DFT results

| formula | symmetry | case | method | remark | result |
|---|---|---|---|---|---|
| ZnGaInO4 | R3m | - | DFT-PBE | doubtful | static k value 12 |
| VHfSe4 | - | 2D sheet, on the lattice of HfVS4 | DFT-PBE | - | WF 5.1 eV |
| ordered Ge0.5Si0.5O2 | C2 | -1.2% uniaxial strain along [100] | HSE06@PBE | - | calculated Eg 5.9 eV |
| PtLa2GeO6 | R-3 | on the lattice of La2PtSiO6 | DFT-PBEsol | - | average DOS within approximately ±0.2 eV of the Fermi level 0.428 states/eV per atom |